When an interstitial Ru atom in α-MoTe2 is calculated with DD-RSH-CAM, the shortest Ru–Mo separation, defect charge +1 is 2.59 angstrom, the shortest Ru–Te separation, defect charge 0 is 2.59 angstrom and the shortest Ru–Mo separation, defect charge -1 is 2.41 angstrom.